Calculated properties

non-polar orthorhombic (Pbcn) Hf0.5Zr0.5O2 with La on 6.25% of the cation sites and Cl on 3.12% of the anion sites, stress-free, one quasi-random Hf15Zr15La2O62Cl2 cell by HSE06 on r2SCAN+rVV10 geometries (remark: not checked against measurements) => energy relative to the polar Pca21 phase -13.0 meV per formula unit
monoclinic (P21/c) ZrO2 with Sc on 12.5% of the cation sites and W on 6.25% of the cation sites, stress-free, one quasi-random Zr26Sc4W2O64 cell by DFT-LDA (remark: not checked against measurements) => energy relative to the polar Pca21 phase -50.5 meV per formula unit
tetragonal ZrO2 (P42/nmc) doped with carbon on 1.56% of the anion sites, charge-balanced by oxygen vacancies on 1.56% of the O sites, Zr32CO62 supercell, zero stress by GGA-PBEsol (remark: the same calculation in r2SCAN+rVV10 missed its lab check) => energy relative to the polar Pca21 phase 2.3 meV per formula unit
Si/Ce co-doped tetragonal ZrO2 (P42/nmc) with 3.12% Si and 3.12% Ce on the cation sites, fully relaxed, single Zr30SiCeO64 SQS by DFT-LDA (remark: the same calculation in r2SCAN+rVV10 missed its lab check) => energy relative to the polar Pca21 phase -43.6 meV per formula unit
antipolar orthorhombic Pbca HfO2 with cation fractions of 3.12% strontium and 6.25% tantalum, fully relaxed, single Hf29Ta2SrO64 SQS by r²SCAN (remark: not checked against measurements) => energy relative to the polar Pca21 phase -15.9 meV per formula unit
La/Sc co-doped ZrO2 (6.25/6.25 cat.%, antipolar o-phase, Pbca) with 3.12% of its O sites vacant for charge balance, fully relaxed, single Zr28La2Sc2O62 SQS by DFT-LDA (remark: not checked against measurements; a more distorted form of the stress-free polar phase is lower) => energy relative to the polar Pca21 phase -5.1 meV per formula unit
antipolar orthorhombic (Pbca) HfO2 with Sr on 3.12% of the cation sites and Mo on 3.12% of the cation sites, stress-free, one quasi-random Hf30SrMoO64 cell by r2SCAN+rVV10 (remark: not checked against measurements) => energy relative to the polar Pca21 phase -21.1 meV per formula unit
tetragonal (P42/nmc) Hf0.75Zr0.25O2 with Ba on 3.12% of the cation sites and compensating vacancies on 1.56% of the O sites, stress-free, one quasi-random Hf23Zr8BaO63 cell by r2SCAN+rVV10 (remark: this method missed its lab check; the tetragonal cell is distorted, and is tetragonal only on average) => energy relative to the polar Pca21 phase 48.3 meV per formula unit
Ho-substituted Pbca HfO2 (antipolar orthorhombic), Ho/(all cations) = 6.25%, compensating O vacancy site fraction = 1.56%, fully relaxed, single Hf30Ho2O63 SQS by DFT-LDA (remark: not checked against measurements) => energy relative to the polar Pca21 phase -10.7 meV per formula unit
antipolar orthorhombic Pbca Hf0.5Zr0.5O2 with cation fractions of 3.12% aluminum and 3.12% phosphorus, fully relaxed, single Hf15Zr15AlPO64 SQS by GGA-PBEsol (remark: not checked against measurements) => energy relative to the polar Pca21 phase 2.0 meV per formula unit
vacancy-compensated Ga-doped Hf0.25Zr0.75O2 (monoclinic, P21/c) with 6.25% Ga on cation sites and 1.56% vacancies on O sites, fully relaxed, single Zr23Hf7Ga2O63 SQS by DFT-LDA (remark: not checked against measurements) => energy relative to the polar Pca21 phase -34.7 meV per formula unit
vacancy-compensated Ba-doped Hf0.75Zr0.25O2 (monoclinic, P21/c) with 6.25% Ba on cation sites and 3.12% vacancies on O sites, fully relaxed, single Hf23Zr7Ba2O62 SQS by DFT-LDA (remark: not checked against measurements) => energy relative to the polar Pca21 phase -19.2 meV per formula unit